## GaRhCoNb [F-43m]
r2SCAN results
absorption of a small sphere in water (400 to 700 nm): 6.6 μm²/μm³
absorption of a small sphere in water (700 to 1350 nm): 2.1 μm²/μm³

## IrLaC₂ [Amm2]
r2SCAN results
absorption of a small sphere in water (400 to 700 nm): 12 μm²/μm³
absorption of a small sphere in water (700 to 1350 nm): 2.1 μm²/μm³

## AuSr [Cmcm]
r2SCAN results
absorption of a small sphere in water (400 to 700 nm): 35 μm²/μm³
absorption of a small sphere in water (700 to 1350 nm): 8.5 μm²/μm³

## Ni₃Ca₂Si₅ [Ibam]
r2SCAN results
absorption of a small sphere in water (400 to 700 nm): 19 μm²/μm³
absorption of a small sphere in water (700 to 1350 nm): 7.0 μm²/μm³

## Cu₄Ni₂Sc [I4/mmm]
r2SCAN results
absorption of a small sphere in water (400 to 700 nm): 17 μm²/μm³
absorption of a small sphere in water (700 to 1350 nm): 4.9 μm²/μm³

## In₄Se₃S₂ [C2/m]
r2SCAN+rVV10 results
absorption of a small sphere in water (400 to 700 nm): 7.9 μm²/μm³
absorption of a small sphere in water (700 to 1350 nm): 19 μm²/μm³

## ScY₂As₂ [P4/mbm]
r2SCAN results
absorption of a small sphere in water (400 to 700 nm): 12 μm²/μm³
absorption of a small sphere in water (700 to 1350 nm): 5.6 μm²/μm³

## BiAgSbS₄ [Imma]
r2SCAN+rVV10 results
absorption of a small sphere in water (400 to 700 nm): 4.4 μm²/μm³
absorption of a small sphere in water (700 to 1350 nm): 1.6 μm²/μm³

## Sn₂Pt₅Ba [Immm]
r2SCAN results
absorption of a small sphere in water (400 to 700 nm): 21 μm²/μm³
absorption of a small sphere in water (700 to 1350 nm): 5.1 μm²/μm³

## LaLiGe₂ [Pnma]
r2SCAN results
absorption of a small sphere in water (400 to 700 nm): 10 μm²/μm³
absorption of a small sphere in water (700 to 1350 nm): 4.7 μm²/μm³

## Pa2N2Po [I4/mmm]
r2SCAN results
absorption of a small sphere in water (400 to 700 nm): 5.9 μm²/μm³
absorption of a small sphere in water (700 to 1350 nm): 4.1 μm²/μm³

## Al₈Cu₄Er [I4/mmm]
r2SCAN results
absorption of a small sphere in water (400 to 700 nm): 8.9 μm²/μm³
absorption of a small sphere in water (700 to 1350 nm): 3.3 μm²/μm³

## Pt₃IrSr₂Ge₄ [P-4m2]
r2SCAN results
absorption of a small sphere in water (400 to 700 nm): 26 μm²/μm³
absorption of a small sphere in water (700 to 1350 nm): 5.2 μm²/μm³

## Bi₂Zr₆Hf [P-62m]
r2SCAN results
absorption of a small sphere in water (400 to 700 nm): 15 μm²/μm³
absorption of a small sphere in water (700 to 1350 nm): 4.0 μm²/μm³

## Ta₂TiSi [Cmcm]
r2SCAN results
absorption of a small sphere in water (400 to 700 nm): 13 μm²/μm³
absorption of a small sphere in water (700 to 1350 nm): 4.3 μm²/μm³

## InRh₂Sc₂ [Immm]
r2SCAN results
absorption of a small sphere in water (400 to 700 nm): 13 μm²/μm³
absorption of a small sphere in water (700 to 1350 nm): 7.3 μm²/μm³

## HfAu4Ga [Cmmm]
r2SCAN results
absorption of a small sphere in water (400 to 700 nm): 12 μm²/μm³
absorption of a small sphere in water (700 to 1350 nm): 5.2 μm²/μm³

## AlPd₅Mg₂ [Pbam]
r2SCAN results
absorption of a small sphere in water (400 to 700 nm): 20 μm²/μm³
absorption of a small sphere in water (700 to 1350 nm): 3.5 μm²/μm³

## PdRh₃Sc₄ [R-3m]
r2SCAN results
absorption of a small sphere in water (400 to 700 nm): 23 μm²/μm³
absorption of a small sphere in water (700 to 1350 nm): 7.0 μm²/μm³

## Ag₂CuMg [I-4m2]
r2SCAN results
absorption of a small sphere in water (400 to 700 nm): 29 μm²/μm³
absorption of a small sphere in water (700 to 1350 nm): 0.73 μm²/μm³

## Sr3Ir2Sn4 [C2/m]
r2SCAN results
absorption of a small sphere in water (400 to 700 nm): 17 μm²/μm³
absorption of a small sphere in water (700 to 1350 nm): 7.0 μm²/μm³

## Au3ZnGa2 [Pmmn]
r2SCAN results
absorption of a small sphere in water (400 to 700 nm): 9.9 μm²/μm³
absorption of a small sphere in water (700 to 1350 nm): 3.1 μm²/μm³

## InIr₅Mg₂B₂ [P4/mbm]
r2SCAN results
absorption of a small sphere in water (400 to 700 nm): 16 μm²/μm³
absorption of a small sphere in water (700 to 1350 nm): 8.1 μm²/μm³

## Zn₄PtPdTi₂ [P-4m2]
r2SCAN results
absorption of a small sphere in water (400 to 700 nm): 15 μm²/μm³
absorption of a small sphere in water (700 to 1350 nm): 3.5 μm²/μm³

## BiZrY [P4/nmm]
r2SCAN+rVV10 results
absorption of a small sphere in water (400 to 700 nm): 14 μm²/μm³
absorption of a small sphere in water (700 to 1350 nm): 7.0 μm²/μm³

## AlCu₂La₂ [Immm]
r2SCAN results
absorption of a small sphere in water (400 to 700 nm): 22 μm²/μm³
absorption of a small sphere in water (700 to 1350 nm): 4.5 μm²/μm³

## Zn₂PdZr₂ [C2/m]
r2SCAN results
absorption of a small sphere in water (400 to 700 nm): 17 μm²/μm³
absorption of a small sphere in water (700 to 1350 nm): 4.9 μm²/μm³

## Al₃AuZr₁₂ [P4/mmm]
r2SCAN results
absorption of a small sphere in water (400 to 700 nm): 15 μm²/μm³
absorption of a small sphere in water (700 to 1350 nm): 3.9 μm²/μm³

## Al₄Ti₈CO₃ [P-3m1]
r2SCAN results
absorption of a small sphere in water (400 to 700 nm): 16 μm²/μm³
absorption of a small sphere in water (700 to 1350 nm): 4.8 μm²/μm³

## Ca2Pd2Pt6P [Amm2]
r2SCAN results
absorption of a small sphere in water (400 to 700 nm): 16 μm²/μm³
absorption of a small sphere in water (700 to 1350 nm): 4.4 μm²/μm³

## GaNi₄Ge₃ [Pmc2₁]
r2SCAN results
absorption of a small sphere in water (400 to 700 nm): 18 μm²/μm³
absorption of a small sphere in water (700 to 1350 nm): 5.2 μm²/μm³

## Al₂Pt₉Mg [P4/mmm]
r2SCAN results
absorption of a small sphere in water (400 to 700 nm): 11 μm²/μm³
absorption of a small sphere in water (700 to 1350 nm): 4.9 μm²/μm³